Computed values

r2SCAN+rVV10 predicts that Li6AlCl9 [P-31m, No. 162] (metal: Li, role: anode) has an average voltage vs. Li down to 0.05 V of 1.27 V, a lithium storage capacity with a lower cutoff voltage of 0.05 V of 311 mAh/g and a volume expansion on discharge to 0.05 V vs. Li metal of 17 %.